crystal & case & theory & remark & result \\
\hline
SiO2 on Si0.5Ge0.5(001) strained to Si & O atom (bonded to 2 Si at 1.60 to 1.64 Å with an angle of 145°; 3.2 Å from the defect's centre; 0.8 Å into the amorphous SiO2 from the interface) at a Si dangling bond (backed by two Si and one Ge, a model of the Pb1 centre) (charge -1; 0.7 Å into the Si0.5Ge0.5 from the interface) in a stack & PBEsol ΔSCF on HSE06 geometries & atoms' shifts narrowly missed their lab check; one small model of the interface; the alloy is an ordered stand-in & O 1s core-level shift relative to the same atom in the defect-free structure -0.61 eV; O 1s ΔBE, initial-state part (with defect minus without, same atom) -0.53 eV; final-state contribution to the O 1s core-level shift relative to the same atom without the defect -0.08 eV \\
amorphous mixed oxide of indium, gallium and zinc in the atomic proportions 4:1:1 & O atom (neighbours Zn at 1.95 Å (which has 4 O), Zn at 1.99 Å (4 O), In at 2.07 Å (5 O), In at 2.20 Å (6 O)), quenched, defect-free, sample ID 6 & HSE06 ΔSCF on r2SCAN geometries & not checked against measurements; a learned potential made the glass & O 1s binding energy relative to the average for oxygen in the defect-free film 0.25 eV \\
monoclinic HfO2(001) on amorphous SiO2 & O atom (bonded to 2 Si at 1.61 to 1.63 Å with an angle of 149°; 3.4 Å from the defect's centre; 1.4 Å into the amorphous SiO2 from the interface) at an O vacancy (charge 0; 4.6 Å into the amorphous SiO2 from the interface) in a stack & PBEsol ΔSCF on HSE06 geometries & atoms' shifts narrowly missed their lab check; one small model of the interface; includes this model's interface dipole & shift in the oxygen 1s binding energy from its average in the interior of the monoclinic HfO2 in the structure without the defect 1.35 eV; initial-state part of the O 1s XPS chemical shift, measured from the mean line position within the monoclinic HfO2 with the defect absent 0.05 eV; final-state relaxation contribution to the O 1s BE shift relative to the average for atoms inside pristine monoclinic HfO2 1.30 eV \\
amorphous InGaZnO4 cooled from the melt at 3 K/ps & O atom (neighbours Zn at 1.92 Å (which has 4 O), In at 2.07 Å (4 O), In at 2.12 Å (6 O), Zn at 2.16 Å (3 O); 2.67 Å from the defect) at an O vacancy with one H 2.2 Å away (charge -1; as H on metal; the missing O was bonded to 1 In, 1 Ga and 2 Zn; the metals nearest to the vacant site are Ga at 1.7 Å, Zn at 1.8 Å, Zn at 2.3 Å, In at 2.4 Å and Zn at 2.9 Å) & HSE06 ΔSCF on r2SCAN geometries & not checked against measurements; a learned potential made the glass; metals trap two of the electrons, and in HSE06 such forms are almost never as stable as charge +1; without the cell's charged background, about 0.2 eV higher per unit of positive charge & O 1s binding energy relative to the average for oxygen in the defect-free film -0.07 eV \\